DFT results

crystal; space group; case; theory; remark; energy of substitution [eV]
Ga7P2As4Sb; R3m; substitutional Si on the Ga site (site 3 of 7), sublattice concentration 1/21; r2SCAN+rVV10; doubtful; 1.3